Calculated properties

CuAuGaBO4 (space group I-4, tetragonal) by DFT (PBEsol) → mean density of states in a window of roughly ±0.2 eV centred on E_F 0.633 states/eV per atom
MnGaAl (space group P42/mmc, tetragonal) by AM05 → mean density of states in a window of roughly ±0.2 eV centred on E_F 0.495 states/eV per atom, spin polarisation in the vicinity of the Fermi level 1.65 %, largest on-site spin moment 1.399 Bohr magnetons
WRhNi4 (space group F-43m, cubic) by r²SCAN+rVV10 → mean density of states in a window of roughly ±0.2 eV centred on E_F 0.997 states/eV per atom
HfRhP (space group P-62m, hexagonal) by r2SCAN meta-GGA → mean density of states in a window of roughly ±0.2 eV centred on E_F 0.374 states/eV per atom